Q: What does optB88-vdW give for MgInAlSeS3 (space group P1) (remark: doubtful: it includes the strain energy of another functional's geometry)?
A: The heat of formation is -1.14 eV/atom.

Task: estimate the r2SCAN+SOC result for Sb4GaP4As (space group Imm2) (remark: doubtful: it includes the strain energy of another functional's geometry).
Answer: heat of formation 0.26 eV/atom

Experiment gives ScB2 (P6/mmm) a formation enthalpy of -0.915 eV/atom (298 K).
Q: What does RPA@r2SCAN give for AlB2-type scandium diboride (space group P6/mmm, hexagonal)?
A: The heat of formation is -0.88 eV/atom.

Measurements on Y2O3 (Ia-3) find a formation enthalpy of -440 kcal/mol (298 K).
Q: What does r2SCAN meta-GGA give for monoclinic Y2O3 (space group C2/m)?
A: The heat of formation is -3.85 eV/atom.

Task: estimate the TM result for ZrSnPt6 (space group Fm-3m).
Answer: heat of formation -0.71 eV/atom

Task: estimate the r2SCAN meta-GGA result for Heusler YCu₂In.
Answer: heat of formation -0.39 eV/atom

Task: estimate the MACE-MPA-0 (machine-learned potential) result for SrPb4Se2S3 (space group Immm).
Answer: heat of formation -0.85 eV/atom

Task: estimate the HSE06 hybrid DFT result for GaAlAsSb (space group P3m1) (remark: doubtful: it includes the strain energy of another functional's geometry).
Answer: heat of formation -0.37 eV/atom

Q: What does vdW-DF-cx give for V₃Ag₄ (space group P6/mmm, hexagonal)?
A: The heat of formation is 0.27 eV/atom.

Q: What does DFT (PBEsol) give for 2H-YCuO2 (space group P63/mmc)?
A: The heat of formation is -2.45 eV/atom.

Task: estimate the r2SCAN+SOC result for Pt₇Ga (space group Fm3̄m, cubic).
Answer: heat of formation -0.21 eV/atom

Task: estimate the r2SCAN+D3(BJ) result for GaB₂N₂P (space group P3m1, trigonal).
Answer: heat of formation -0.22 eV/atom